Computed values

a-GaZnO (Ga:Zn = 1:1), O atom (neighbours Ga at 1.82 Å (which has 3 O), Ga at 1.88 Å (4 O), Zn at 2.04 Å (4 O); 3.07 Å from the defect) at an O vacancy (charge +1; the missing O was bonded to 2 Ga and 1 Zn; nearest metals Ga at 1.9 Å, Zn at 2.2 Å, Ga at 2.9 Å, Ga at 3.0 Å and Ga at 3.6 Å) by r²SCAN (remark: not checked against measurements; a learned potential made the glass; this form is never the stable one in HSE06) => isotropic ¹⁷O hyperfine coupling -45.1 MHz, principal ¹⁷O hyperfine value (smallest in size) -28.6 MHz, principal ¹⁷O hyperfine value (middle in size) -29.3 MHz, principal ¹⁷O hyperfine value (largest in size) -77.4 MHz